Within r2SCAN, rutile GeO₂ in P4₂/mnm is found to have a mean electron effective mass of 0.26 m_e. MgZnSe2 in P3m1 was studied in PBE, where its mean electron effective mass equals 0.13 m_e. Within LDA, MgPbSeTe in R3m (remark: doubtful: the gap is so narrow that the bands may be inverted) is found to have a mean electron effective mass of 0.21 m_e. In experiments on unstrained BP (zincblende, F-43m), the electron mass is 0.67 m_e (300 K). Within GFN1-xTB (tight binding), zinc blende BP (+1.5% (110) biaxial strain) is found to have a mean electron effective mass of 0.53 m_e. Within PBEsol, AlScAs₂ in P3m1 is found to have a mean electron effective mass of 0.71 m_e. NaCl-type CsF (at 2 GPa) was studied in r2SCAN, where its mean electron effective mass equals 0.57 m_e. Within PBE, Al₂InN₃ in I4̄m2 is found to have a mean electron effective mass of 0.21 m_e. Within PBE+D4, cubic BAs in F4̄3m (+3% (001) biaxial strain) is found to have a mean electron effective mass of 0.30 m_e.